Within DFT-HSE06, a Si dangling bond (backed by two Si and one O) with added F near the interface of HfO2/nitrided SiO2 on Si(001) (distance from interface 1 0.4 Å, within Si, upper (001) face adjoining SiO2) (remark: one site in one model) is found to have a net spin moment (charge state 0) of 0.00 μB, a length of the F atom's shortest bond, to Si (charge state 0) of 1.59 Å and an intrinsic atomic orbital (IAO) charge of the F atom (charge state 0) of -0.53 e.
a-Al2O3/a-InGaZnO4 interface with a nearby oxygen vacancy (site in the amorphous Al2O3 film, 4.3 Å off interface 1, CN = 4 (Al)) was studied in DFT-HSE06 (remark: one site in one model), where its net spin moment (charge state 0) equals 0.00 μB and its shortest distance across the vacancy, Al-Al (charge state 0) equals 2.77 Å.
an adatom of K on free-standing monolayer 2H-MoS2 was studied in DFT-HSE06 (remark: such sites, shapes and spins missed their lab check), where its net spin moment (charge +1) equals 0.0 μB, its distance from the K atom to its nearest neighbour, S (charge +1) equals 3.25 Å, its height of the K atom above the sheet's outer atomic plane (charge +1) equals 2.68 Å and its Bader charge of the K atom (charge +1) equals 0.93 e.
a-Al2O3/a-InGaZn4O7 interface with a nearby oxygen vacancy (site with 2 In and 2 Zn neighbors in amorphous InGaZn4O7, 1.4 Å away from interface 2) was studied in DFT-HSE06 (remark: one site in one model), where its net spin moment (charge state +1) equals 1 μB, its shortest distance across the vacancy, Zn-Zn (charge state +1) equals 3.06 Å and its largest Hirshfeld spin of one atom, on Zn (charge state +1) equals 0.26 μB.
an N dangling bond (backed by two Ga and one Al) with S in place of the N near the interface of Al2O3 on Al0.25Ga0.75N(0001) (1.3 Å into the Al0.25Ga0.75N from interface 2, the N face, (000-1), of Al0.25Ga0.75N against Al2O3) was studied in DFT-HSE06 (remark: one site in one model), where its net spin moment (charge state 0) equals 0.00 μB, its length of the S atom's shortest bond, to Al (charge state 0) equals 2.236 Å and its intrinsic atomic orbital (IAO) charge of the S atom (charge state 0) equals -0.23 e.
Within DFT-HSE06, an O vacancy near the interface of amorphous Al2O3 on bixbyite In2O3(001) (7.3 Å into the bixbyite In2O3 from interface 1, at a site bonded to 4 In) (remark: one site in one model) is found to have a net spin moment (charge state +2) of 0.00 μB and a shortest distance across the vacancy, In-In (charge state +2) of 3.61 Å.
V_O with added N near the a-HfO2/a-InGa3Zn2O8 interface (2.5 Å from interface 1 on the amorphous InGa3Zn2O8 side) was studied in DFT-HSE06 (remark: one site in one model), where its net spin moment (charge state -1) equals 0.00 μB, its length of the N atom's shortest bond, to Ga (charge state -1) equals 1.844 Å and its intrinsic atomic orbital (IAO) charge of the N atom (charge state -1) equals -1.08 e.
Within DFT-HSE06, an O vacancy near the interface of a SiO2 layer on the polar faces of GaN (amorphous SiO2 on GaN(0001) (Ga face), interface no. 1, 0.7 Å from the interface into the SiO2, nearest neighbours 2 Ga + 1 Si) (remark: one site in one model) is found to have a net spin moment (charge state +1) of 1 μB, a shortest distance across the vacancy, Si-Ga (charge state +1) of 2.98 Å and a largest Hirshfeld spin of one atom, on Si (charge state +1) of 0.28 μB.
Within DFT-HSE06, a-Al2O3/a-InGa3Zn2O8 interface with a nearby oxygen vacancy (site in the amorphous Al2O3 film, 4.2 Å off interface 1, CN = 4 (Al)) (remark: one site in one model) is found to have a net spin moment (charge state 0) of 0.00 μB and a shortest distance across the vacancy, Al-Al (charge state 0) of 2.85 Å.
Within DFT-HSE06, the H interstitial at SiO2/4H-SiC interfaces on the two polar faces (2.4 Å into the 4H-SiC from interface 2, the C face, (000-1), of 4H-SiC against SiO2, bonded to 1 C + 1 Si at charge +1, bonded to 1 C at charge -1) (remark: one site in one model) is found to have a net spin moment (charge state -1) of 0.00 μB, a length of the H atom's shortest bond, to C (charge state -1) of 1.082 Å and an intrinsic atomic orbital (IAO) charge of the H atom (charge state -1) of 0.18 e.
Hf-site Ru in free-standing 1T-HfS2 single layer was studied in DFT-HSE06 (remark: such sites, shapes and spins missed their lab check), where its net spin moment (charge +2) equals 2 μB, its distance from the Ru atom to its nearest neighbour, S (charge +2) equals 2.35 Å, its Bader charge of the Ru atom (charge +2) equals 0.97 e, its net spin moment (charge +1) equals 3 μB, its distance from the Ru atom to its nearest neighbour, S (charge +1) equals 2.33 Å and its Bader charge of the Ru atom (charge +1) equals 1.09 e.
V_O with added F near the a-Al2O3/a-In3GaZn2O8 interface (1.3 Å from interface 1 on the amorphous In3GaZn2O8 side) was studied in DFT-HSE06 (remark: one site in one model), where its net spin moment (charge state +1) equals 0.00 μB, its length of the F atom's shortest bond, to Ga (charge state +1) equals 1.902 Å and its intrinsic atomic orbital (IAO) charge of the F atom (charge state +1) equals -0.50 e.
Within DFT-HSE06, As on In's site near the interface of Al2O3 on In-terminated InAs(001) (6.8 Å into the InAs from interface 1, the upper cation-terminated (001) face of InAs against Al2O3, at a site bonded to 4 As) (remark: one site in one model) is found to have a net spin moment (charge state 0) of 0.00 μB, a length of the As atom's shortest bond, to As (charge state 0) of 2.526 Å and an intrinsic atomic orbital (IAO) charge of the As atom (charge state 0) of 0.22 e.
an In dangling bond (backed by two As and one O) with Si in place of the In near the interface of HfO2 on In-terminated InAs(001) (0.2 Å deep in InAs, from interface 1 at its cation-terminated top (001) face bordering HfO2) was studied in DFT-HSE06 (remark: one site in one model), where its net spin moment (charge state 0) equals 0.00 μB, its length of the Si atom's shortest bond, to O (charge state 0) equals 1.752 Å and its intrinsic atomic orbital (IAO) charge of the Si atom (charge state 0) equals 0.69 e.
a Si dangling bond (backed by one Ge, one O and one Si) with added O near the interface of HfO2/SiO2 on Si0.75Ge0.25(001) strained to Si (distance into Si0.75Ge0.25 from interface 1: 0.6 Å (upper (001) face of Si0.75Ge0.25, SiO2 overlayer)) was studied in DFT-HSE06 (remark: one site in one model; the passivant also bonds to other atoms), where its net spin moment (charge state -1) equals 0.00 μB, its length of the O atom's shortest bond, to Si (charge state -1) equals 1.595 Å and its intrinsic atomic orbital (IAO) charge of the O atom (charge state -1) equals -0.90 e.
C on O's site with added F near the interface of amorphous SiO2 on amorphous InGaZnO4 (model 2) (4.0 Å from interface 1 on the amorphous InGaZnO4 side) was studied in DFT-HSE06 (remark: one site in one model), where its net spin moment (charge state +3) equals 0.00 μB.